Simulation summary

1. PbMg16Ti7O32 (C2), (22-1) surface: r2SCAN meta-GGA surface energy 1.21 J m⁻²
2. Sr2ZnMoO6 (I4/m), (101) surface: r2SCAN+rVV10 surface energy 1.24 J m⁻²
3. Mg2InSbN4 (010) (No. 31): r2SCAN+rVV10 surface energy 1.37 J m⁻²
4. strontium hydroxide (001) (No. 62): r2SCAN+rVV10 surface energy 0.54 J m⁻²
5. FeRh6Al3 (10-2) (No. 11): r2SCAN meta-GGA surface energy 2.13 J m⁻²
6. Rb2Ba6Sb5HO (001) (No. 140): r2SCAN+rVV10 (remark: may be polar) surface energy 0.50 J m⁻²
7. Fe9Co7 (100) (No. 221): r2SCAN meta-GGA surface energy 3.02 J m⁻²
8. La4Ge7 (C2221), (001) surface: r2SCAN meta-GGA surface energy 0.76 J m⁻²